Calculated properties

| compound | symmetry | theory | μ_spin(Eu) [Bohr magnetons] |
|---|---|---|---|
| EuIr2Si2 | No. 139 | vdW-DF2 | 6.70 |